Within PBEsol on HSE06 geometries, Fe on Ga's site next to a vacancy of N in wurtzite GaN (space group P63mc) (charge +3, spin 5/2, about C3v symmetry, nucleus: Ga with 4 N at 1.93 to 1.97 Å, 3.29 Å from the atom with the most spin, mean of 6 alike) (remark: the isotropic part lacks core polarization) is found to have a ⁶⁹Ga isotropic hyperfine coupling of 14.5 MHz and a dipolar hyperfine coupling T(⁶⁹Ga) (A∥ = A_iso + 2T) of 1.57 MHz.